In the lab, MnF3 (monoclinic, C2/c) shows an ordered moment of 4 μB (for Mn, neutron diffraction). Calculations on MnF3 [Pm-3m] (spins ferromagnetic) with OFR2 yield a DOS within ~0.4 eV of EF of 0.141 states/eV per atom, a spin polarization P close to the Fermi level of 100 % and a largest single-site spin moment (m_max) of 3.747 Bohr magnetons.
Calculations on monoclinic ordered Sn0.5Si3.5C [Cm] with DFT-LDA (remark: doubtful: it includes the strain energy of another functional's geometry) yield a formation energy from the elements of 0.26 eV per atom.